Simulation summary

| crystal | symmetry | case | method | remark | result |
|---|---|---|---|---|---|
| Ru4MoHf5 | P4/mmm | (1 0 1) surface, slab thickness = 12.6 Å | vdW-DF-C09 | - | work function 3.35 eV |
| ZnIn2SnAs4 | I-42m | Ga substituting for Zn, 1 in 4 | HSE06 | doubtful: it includes the strain energy of another functional's geometry | substitution energy 0.66 eV |
| InRh3 | Pmmn | (1 0 0) surface, slab thickness = 9.0 Å | PBEsol | - | surface formation energy 1.70 J/m² |
| alpha-Sn | Fd-3m | - | LDA | - | density of states N(E) averaged over approximately E_F ± 0.4 eV 0.057 states/eV per atom |
| Pd2YMg | P4/mmm | silver replacing magnesium (Ag_Mg), substituted fraction x = 1/8 | PBEsol | - | substitution energy 0.69 eV |
| SnZn2Pd4Ge | P4/mmm | nickel replacing zinc (Ni_Zn) (8-fold site), substituted fraction x = 1/8 | PBEsol | - | substitution energy 0.74 eV |
| GaZnAgSe3 | Cm | (0 1 0) surface, slab thickness = 8.0 Å | r2SCAN | - | VBM depth below vacuum 5.88 eV |
| Mo5Nb | C2/m | tungsten replacing niobium (W_Nb), substituted fraction x = 1/6 | r2SCAN+SOC | doubtful: it includes the strain energy of another functional's geometry | substitution energy 0.26 eV |